Crystal, Space group, System, Method, Result
Zn₃SSe₂, "I-4m2, tetragonal", -, DFT (PBEsol), lowest Γ-point phonon frequency excluding acoustic modes (imaginary reported as negative) 61.06 cm^-1
MgCd2ZnS4, Pm, +1.2% biaxial strain in the (001) plane, DFT (PBEsol), lowest Γ-point phonon frequency excluding acoustic modes (imaginary reported as negative) 44.56 cm^-1; ε∞ (isotropic average) 5.584; directionally averaged long-wavelength refractive index 2.363
NbAs, I41md, on the lattice of NbP, DFT (PBE), lowest Γ-point phonon frequency excluding acoustic modes (imaginary reported as negative) 160.2 cm^-1
GaAs, P63mc, on the lattice of InAs, DFT (PBEsol), lowest Γ-point phonon frequency excluding acoustic modes (imaginary reported as negative) 61.82 cm^-1
orthorhombic Ca₂Si, -, +5.4% [100]/[010] shear strain, r2SCAN meta-GGA, lowest Γ-point phonon frequency excluding acoustic modes (imaginary reported as negative) 91.32 cm^-1
Hf2Ti2CrC5, R-3m, -, PET-OMat-S (machine-learned potential), lowest Γ-point phonon frequency excluding acoustic modes (imaginary reported as negative) 79.36 cm^-1
wurtzite MgTe, "P6₃mc, hexagonal", under uniaxial strain of +2.4% in the [0001] direction, PBE+D3, lowest Γ-point phonon frequency excluding acoustic modes (imaginary reported as negative) 37.27 cm^-1; ε∞ (isotropic average) 5.497; directionally averaged long-wavelength refractive index 2.345; optical anisotropy Δn (ne − no) 0.030
ordered Si₀.₅Sn₀.₅, "C2/c, monoclinic", (001) in-plane biaxial strain of +0.5%, DFT (PBE), lowest Γ-point phonon frequency excluding acoustic modes (imaginary reported as negative) 57.29 cm^-1
nitratine (NaNO₃), "R-3c, rhombohedral", (0001) in-plane biaxial strain of -1%, PET-MAD-S 1.6 (machine-learned potential), lowest Γ-point phonon frequency excluding acoustic modes (imaginary reported as negative) 81.93 cm^-1
Zn₃SSeTe, "P3m1, trigonal", -, DFT (PBE), lowest Γ-point phonon frequency excluding acoustic modes (imaginary reported as negative) 38.61 cm^-1
MgMnO₃, "I4/mcm, tetragonal", -, PET-OMat-S (machine-learned potential), lowest Γ-point phonon frequency excluding acoustic modes (imaginary reported as negative) -280.3 cm^-1
ordered TiSi₀.₅Ge₀.₅, "Pmmm, orthorhombic", -, DFT-LDA, lowest Γ-point phonon frequency excluding acoustic modes (imaginary reported as negative) 82.99 cm^-1
NiSc, Pm-3m, +3% biaxial strain in the (001) plane, DFT-LDA, lowest Γ-point phonon frequency excluding acoustic modes (imaginary reported as negative) 183.4 cm^-1
SnSb2S2Te2, -, "sheet, -1% biaxial strain in its plane", DFT (PBEsol), lowest Γ-point phonon frequency excluding acoustic modes (imaginary reported as negative) 30.39 cm^-1
InAl2P3, Pmm2, -, DFT (PBE), lowest Γ-point phonon frequency excluding acoustic modes (imaginary reported as negative) 58.50 cm^-1; ε∞ (isotropic average) 8.982; directionally averaged long-wavelength refractive index 2.997
In₆P₅As, "P3m1, trigonal", -, PET-MAD-S 1.6 (machine-learned potential), lowest Γ-point phonon frequency excluding acoustic modes (imaginary reported as negative) 31.57 cm^-1